formula	symmetry	system	theory	remark	result
Sb2Se3	Pnma	freestanding sheet, layer count 2	PBEsol+D3	-	hole mass (harmonic mean over directions) 0.573 m_e
Ba2CoNiO5	P4/mmm	-	PBEsol	doubtful: it includes the strain energy of another functional's geometry	formation energy -1.75 eV/atom